First-principles data

Cr2PdC [R3m] by DFT-r2SCAN -> magnetization M 0.04 μB per atom
gold difluoride [Cmce] by r2SCAN+rVV10 -> magnetization M 0.00 μB per atom
Ni1 V1 Zn2 [P4mm] by DFT-r2SCAN -> magnetization M 0.00 μB per atom
Cl4 K1 Mn1 Tl1 [P21/m] by r2SCAN+U+rVV10 -> magnetization M 0.00 μB per atom
Ba2 F8 Tc1 [C2/m] by DFT-r2SCAN -> magnetization M 0.27 μB per atom
Ni1 O6 Rh1 Te1 [P42nm] by r2SCAN+U -> magnetization M 0.33 μB per atom
Ga1 In3 La12 [P4/mmm] by DFT-r2SCAN -> magnetization M 0.17 μB per atom
Ag1 F5 Ni1 [C2/c] by r2SCAN+U -> magnetization M 0.00 μB per atom
Br2 F1 Pu1 [P63/mmc] by r2SCAN+rVV10 -> magnetization M 1.25 μB per atom
Co1 Fe2 Mn6 [P21/m] by DFT-r2SCAN -> magnetization M 0.00 μB per atom
F2 Sb1 V1 [C2/m] by r2SCAN+U+rVV10 -> magnetization M 0.00 μB per atom
In1 Pt1 Rh2 [I-4m2] by DFT-r2SCAN -> magnetization M 0.31 μB per atom
NiCO3 [R-3c] by r2SCAN+U -> magnetization M 0.00 μB per atom
Ag1 Ca2 O6 Ru1 [R3] by DFT-r2SCAN -> magnetization M 0.10 μB per atom
Nb5Mn3 [P4/mmm] by DFT-r2SCAN -> magnetization M 0.00 μB per atom
Ba1 Mn1 Se3 [P21/m] by r2SCAN+rVV10 -> magnetization M 0.60 μB per atom
Ga4 Ir5 V1 [P4/mmm] by DFT-r2SCAN -> magnetization M 0.00 μB per atom
Ni2 Sc1 Ti2 [P4/mbm] by DFT-r2SCAN -> magnetization M 0.11 μB per atom
Ba1 Be1 Np1 S4 [P21/m] by DFT-r2SCAN -> magnetization M 0.43 μB per atom
Bi6NpO12 [R-3] by r2SCAN+U -> magnetization M 0.05 μB per atom
Ca2 Cs3 Np1 S6 [C2/m] by r2SCAN+rVV10 -> magnetization M 0.17 μB per atom
Ce5O4N [I4/m] by DFT-r2SCAN -> magnetization M 0.00 μB per atom
Co1 Cr1 F6 K1 [P-1] by r2SCAN+U -> magnetization M 0.00 μB per atom
fluorite-type gadolinium dihydride by DFT-r2SCAN -> magnetization M 0.00 μB per atom